Formula & Space group & System & Theory & Density of states within about 0.2 eV of the Fermi level [states/eV per atom] \\
\hline
Nb$_{5}$Te$_{4}$ (110) surface & #87 & 14.5 Å thick film & HSE06 & 0.373 \\